DFT-HSE06 predicts that Mg2Zn3CdSe4Te2 (space group P1) has a theoretical smallest direct gap of 2.315 eV. rVV10 predicts that SnSTe (space group C2/m) has a lowest optical phonon at the zone centre (negative if imaginary) of 50.64 cm⁻¹. DFT-PBEsol predicts that tetragonal Cs2Ca2SbBi (space group P4mm, tetragonal) has a formation energy of -0.80 eV per atom. rVV10 predicts that trigonal ordered Hf0.5Zr0.5SeTe (space group P-3m1, trigonal) (-0.5% biaxial strain in the (0001) plane) has a lowest optical phonon at the zone centre (negative if imaginary) of 22.15 cm⁻¹. rVV10 gives trigonal GaCuSTe (space group P-3m1, trigonal) a lowest optical phonon at the zone centre (negative if imaginary) of 15.53 cm⁻¹. SevenNet-0 (machine-learned potential) gives orthorhombic GaTiSi (space group Cmcm, orthorhombic) a lowest optical phonon at the zone centre (negative if imaginary) of 66.81 cm⁻¹. TPSSh gives rhombohedral LaFClI (space group R3m, rhombohedral) (-1.5% biaxial strain in the (0001) plane) a theoretical band gap of 3.80 eV. DFT-PBEsol gives HfPt6Ga (space group P4/mmm) a volume of 15.3 Å³ per atom. DFT (LDA) predicts that monoclinic Ru5Ge (space group P2/m, monoclinic) (remark: doubtful: it includes the strain energy of another functional's geometry) has a formation energy of 0.09 eV per atom. DFT-HSE06 predicts that cubic SnS2 (space group Fd-3m, cubic) (-3.6% uniaxial strain along [001]) has a volume of 23.3 Å³ per atom. DFT-PBEsol gives monoclinic Hg4Mg2Se5S (space group Cm, monoclinic) (remark: doubtful: it relaxed to a cell whose proportions differ from the given one's by over 8%) a shear modulus (Hill average) of 14.50 GPa, a Young's modulus (Hill average) of 39.72 GPa, a highest zone-centre vibration of the computed cell of 329.0 cm⁻¹, an energy of mixing from MgHg2S3 and MgHg2Se3 in the Imm2 structure of -3.409 meV/atom, a Poisson's ratio (Hill average) of 0.369 and a longitudinal speed of sound in a polycrystal of 3.285 km/s. DFT-PBEsol predicts that TiTaAu (space group P4/nmm) has a density of states within about 0.2 eV of the Fermi level of 0.908 states/eV per atom, a shear modulus (Hill average) of 67.19 GPa, a Young's modulus (Hill average) of 178.7 GPa, an elastic constant C11 of 228.7 GPa, an elastic constant C12 of 135.8 GPa and an elastic constant C13 of 150.3 GPa. DFT-PBEsol predicts that orthorhombic B3N2As (space group C222, orthorhombic) has a mean electron effective mass of 0.30 electron masses. DFT-HSE06 gives tetragonal KS8 (space group I4/mmm, tetragonal) a formation energy of -0.02 eV per atom. optB88-vdW gives trigonal Hf3GeSn2 (space group P3m1, trigonal) (remark: doubtful: the cell is unstable against strain in DFT) an elastic constant C11 of 69.81 GPa, an elastic constant C12 of 67.35 GPa, an elastic constant C13 of 68.82 GPa, an elastic constant C33 of 155.7 GPa and an elastic constant C44 of -592.8 GPa. DFT-PBEsol predicts that Heusler GaCo2Fe (+0.8% biaxial strain in the (001) plane) has a density of states within about 0.2 eV of the Fermi level of 0.290 states/eV per atom, a mean Fermi velocity of 5.875 10⁵ m/s, a spin polarisation near the Fermi level of 51.25 %, a largest spin moment on one atom of 2.769 μB, an energy relative to the unstrained cell of 1.042 meV/atom and a mean in-plane stress, positive in tension of 1.885 GPa. DFT-r2SCAN predicts that monoclinic Ni2Pt2V (space group C2/m, monoclinic) has a volume of 12.9 Å³ per atom. MACE-MPA-0 (machine-learned potential) gives hexagonal CuNbB (space group P-62m, hexagonal) (remark: without LO-TO splitting) a highest zone-center phonon frequency of 419 cm⁻¹. r2SCAN+D3(BJ)+SOC predicts that tetragonal Zr3CdN4 (space group I4/mmm, tetragonal) has a formation energy of -1.43 eV per atom. DFT-r2SCAN gives Co4MnNi3B4 (space group Amm2) a volume of 8.8 Å³ per atom. DFT-PBEsol predicts that half-Heusler HfPtGe (space group F-43m) (+2.4% biaxial strain in the (111) plane, other dimensions held) has an energy relative to the unstrained cell of 22.75 meV/atom and a mean in-plane stress, positive in tension of 8.140 GPa. DFT-r2SCAN gives CaCuO2 (space group P4/mmm) (+2% biaxial strain in the (100) plane) a volume of 12.0 Å³ per atom. DFT-HSE06 gives monoclinic ordered Zr0.5Ti0.5MoN (space group Pm, monoclinic) a density of states within about 0.2 eV of the Fermi level of 0.435 states/eV per atom. revPBE0+SOC predicts that tetragonal SnCdAgCuSe4 (space group I-4, tetragonal) has a theoretical band gap of 1.16 eV.